hybrid DFT (HSE06) run on defect complex of W_Zn and H near the interface of amorphous HfO2 on amorphous InGaZn4O7, distance from interface 1 into the amorphous InGaZn4O7: 2.7 Å (remark: one site in one model; its depth differs with its charge; this method missed its lab check) finished: isotropic part of the 183W hyperfine tensor at the atom with the largest spin, charge state +4 = 26.7 MHz
HSE06+D3(BJ) run on W replacing Hf near the interface of amorphous HfO2 on a single WSe2 layer, distance to interface 1 = 1.8 Å, in a-HfO2, O coordination number 5 (remark: one site in one model; this method missed its lab check) finished: isotropic part of the 183W hyperfine tensor at the atom with the largest spin, charge state 0 = 19.4 MHz